Crystal  Symmetry  Case  Method  Remark  Result
wurtzite GaN  P63mc  Ca on Ga's site next to Mn on Ga's site, net spin 3 μB at charge 0 and 4 μB at charge -1  HSE06  from an extrapolated curve; such barriers missed their lab check, and real ones can be far lower  classical capture barrier from the configuration-coordinate curves (hole capture at charge -1) 0.26 eV
wurtzite aluminium nitride  -  Mo_Al defect, spin magnetic moments of 0 and 1 μB in charge states +3 and +2, respectively  HISS  such barriers missed their lab check, and real ones can be far lower  classical capture barrier from the configuration-coordinate curves (hole capture at charge +2) 0.03 eV; Marcus capture barrier (hole capture at charge +2) 0.03 eV